First-principles data

compound & case & functional & remark & result \\
\hline
amorphous phase of In-Ga-Zn-O with 1:2:1 cation stoichiometry & Ga atom (bonded to 4 O at 1.82 to 1.88 Å), defect-free quenched configuration #6 & HSE06 on r²SCAN geometries & such values missed their lab check; a learned potential made the glass & C_Q (e²qQ/h) of ⁷¹Ga 14.6 MHz \\
amorphous phase of In-Ga-Zn-O with 1:4:1 cation stoichiometry & Ga atom (bonded to 4 O; 3.53 Å from the defect) at interstitial H (charge +1; as a hydroxyl; nearest metals Ga at 2.4 Å, In at 2.7 Å, Ga at 3.0 Å, Zn at 3.1 Å and Ga at 3.4 Å) & LAK on r²SCAN geometries & such values missed their lab check; a learned potential made the glass & C_Q (e²qQ/h) of ⁷¹Ga 31.6 MHz \\
amorphous In-Ga-Zn oxide (In:Ga:Zn = 1:1:2) & Ga atom (bonded to 4 O; to 5 O without the defect; 2.49 Å from the defect) at an O vacancy holding two H (charge 0; as two H on metals; the missing O was bonded to 1 In, 1 Ga and 2 Zn; nearest metals In at 2.1 Å, Zn at 2.1 Å, Zn at 2.1 Å, Ga at 2.5 Å and Zn at 3.4 Å) & LAK on r²SCAN geometries & such values missed their lab check; a learned potential made the glass & C_Q (e²qQ/h) of ⁷¹Ga -18.7 MHz \\
amorphous InGaO_x (In/Ga = 1/5) & Ga atom (bonded to 4 O at 1.84 to 1.91 Å) (the higher in coupling of 2 such), defect-free quenched configuration #8 & HSE06 on r²SCAN geometries & such values missed their lab check; a learned potential made the glass & C_Q (e²qQ/h) of ⁷¹Ga 17.6 MHz \\
amorphous GaZnO_x (Ga/Zn = 5/1) & Ga atom (bonded to 5 O; 3.85 Å from the defect) at an O vacancy with one H 2.4 Å away (charge -1; as H on metal; the missing O was bonded to 3 Ga; the metals nearest to the vacant site are Ga at 1.5 Å, Ga at 1.7 Å, Ga at 2.1 Å, Ga at 3.1 Å and Zn at 3.4 Å) & LAK on r²SCAN geometries & such values missed their lab check; a learned potential made the glass; metals trap two of the electrons; the sign means little, as η is near 1 & C_Q (e²qQ/h) of ⁷¹Ga -8.1 MHz \\
amorphous InGaO_x (In/Ga = 1/1) & Ga atom (bonded to 4 O; 2.62 Å from the defect) at interstitial H (charge -1; as a hydroxyl; nearest metals Ga at 2.3 Å, Ga at 2.5 Å, In at 2.6 Å, Ga at 2.6 Å and In at 2.9 Å) & r²SCAN & such values missed their lab check; a learned potential made the glass; metals trap two of the electrons, and in HSE06 such forms are almost never as stable as charge +1; includes a lasting rearrangement of the glass & C_Q (e²qQ/h) of ⁷¹Ga -15.4 MHz; quadrupolar asymmetry 0.85 \\
amorphous In-Ga oxide (In:Ga = 3:1) & Ga atom (bonded to 4 O; 3.09 Å from the defect) at an O vacancy (charge +2; the missing O was bonded to 3 In; nearest metals In at 2.5 Å, In at 2.6 Å, In at 2.9 Å, Ga at 3.1 Å and In at 3.2 Å) & r²SCAN & such values missed their lab check; a learned potential made the glass; includes a lasting rearrangement of the glass & C_Q (e²qQ/h) of ⁷¹Ga 25.2 MHz; quadrupolar asymmetry 0.49 \\
amorphous phase of In-Ga-Zn-O with 1:3:2 cation stoichiometry & Ga atom (bonded to 5 O; to 4 O without the defect; 3.92 Å from the defect) at an O vacancy with one H 2.1 Å away (charge -1; as H on metal; the missing O was bonded to 1 In, 1 Ga and 1 Zn; the metals nearest to the vacant site are Zn at 1.5 Å, Ga at 1.6 Å, In at 2.4 Å, Ga at 3.1 Å and Zn at 3.3 Å) & LAK on r²SCAN geometries & such values missed their lab check; a learned potential made the glass; the structure isn't a minimum in HSE06; metals trap two of the electrons, and in HSE06 such forms are almost never as stable as charge +1; the sign means little, as η is near 1 & C_Q (e²qQ/h) of ⁷¹Ga 9.0 MHz \\
amorphous Ga-Zn oxide (Ga:Zn = 1:2) & Ga atom (bonded to 4 O at 1.83 to 1.86 Å) (the highest in coupling of 3 such), defect-free, quenched sample 4 & r²SCAN & such values missed their lab check; a learned potential made the glass & C_Q (e²qQ/h) of ⁷¹Ga 18.2 MHz; quadrupolar asymmetry 0.44 \\
amorphous phase of In-Ga-Zn-O with 3:1:1 cation stoichiometry & Ga atom (bonded to 4 O at 1.82 to 1.89 Å) (the lower in coupling of 2 such), defect-free quenched configuration #8 & HSE06 on r²SCAN geometries & such values missed their lab check; a learned potential made the glass & C_Q (e²qQ/h) of ⁷¹Ga -19.1 MHz \\
amorphous GaZnO_x (Ga/Zn = 1/1) & Ga atom (bonded to 4 O; 3.50 Å from the defect) at an O vacancy (charge 0; the missing O was bonded to 1 Ga and 2 Zn; nearest metals Ga at 1.4 Å, Zn at 1.5 Å, Zn at 1.8 Å, Ga at 3.3 Å and Ga at 3.4 Å) & r²SCAN & such values missed their lab check; a learned potential made the glass & C_Q (e²qQ/h) of ⁷¹Ga 26.2 MHz; quadrupolar asymmetry 0.23 \\
amorphous phase of In-Ga-Zn-O with 3:2:1 cation stoichiometry & Ga atom (bonded to 4 O and 1 H; to 4 O without the defect; 1.91 Å from the defect) at interstitial H (charge -1; as H on metal; nearest metals In at 1.8 Å, Ga at 1.9 Å, Ga at 2.3 Å, In at 2.6 Å and Ga at 3.7 Å) & r²SCAN & such values missed their lab check; a learned potential made the glass; usually not the lowest form at this charge; includes a lasting rearrangement of the glass & C_Q (e²qQ/h) of ⁷¹Ga -10.0 MHz; quadrupolar asymmetry 0.43 \\
amorphous In-Ga oxide (In:Ga = 2:1) & Ga atom (bonded to 4 O; 3.54 Å from the defect) at interstitial H (charge -1; as a hydroxyl; nearest metals Ga at 2.4 Å, In at 2.7 Å, In at 2.8 Å, Ga at 2.8 Å and In at 3.0 Å) & r²SCAN & such values missed their lab check; a learned potential made the glass; it may ionize in a larger cell; metals trap two of the electrons, and in HSE06 such forms are almost never as stable as charge +1 & C_Q (e²qQ/h) of ⁷¹Ga 27.9 MHz; quadrupolar asymmetry 0.47 \\
amorphous Ga2O3 & Ga atom (bonded to 4 O; 3.95 Å from the defect) at interstitial H (charge -1; as H on metal; nearest metals Ga at 1.7 Å, Ga at 1.8 Å, Ga at 2.6 Å, Ga at 2.9 Å and Ga at 3.2 Å) & LAK on r²SCAN geometries & such values missed their lab check; a learned potential made the glass; usually not the lowest form at this charge; the sign means little, as η is near 1 & C_Q (e²qQ/h) of ⁷¹Ga 20.2 MHz \\
amorphous In-Ga-Zn oxide (In:Ga:Zn = 2:3:1) & Ga atom (neighbours O at 1.83, 1.91, 1.92 and 1.99 Å; H at 1.76 Å; nearest metal Ga at 2.93 Å; 1.76 Å from the defect) at an O vacancy holding one H (charge -1; as H on metal; the missing O was bonded to 1 In, 2 Ga and 1 Zn; nearest metals Zn at 1.6 Å, Ga at 2.0 Å, Ga at 2.1 Å, In at 2.5 Å and Ga at 2.9 Å) & r²SCAN & such values missed their lab check; a learned potential made the glass; it may ionize in a larger cell; metals trap two of the electrons, and in HSE06 such forms are almost never as stable as charge +1 & C_Q (e²qQ/h) of ⁷¹Ga -17.0 MHz; quadrupolar asymmetry 0.74 \\
amorphous GaZnO_x (Ga/Zn = 2/1) & Ga atom (bonded to 4 O; 3.70 Å from the defect) at an O vacancy holding one H (charge -1; as H on metal; the missing O was bonded to 3 Ga; nearest metals Ga at 1.5 Å, Ga at 1.7 Å, Ga at 2.1 Å, Zn at 3.6 Å and Ga at 3.6 Å) & LAK on r²SCAN geometries & such values missed their lab check; a learned potential made the glass; metals trap two of the electrons & C_Q (e²qQ/h) of ⁷¹Ga -22.5 MHz \\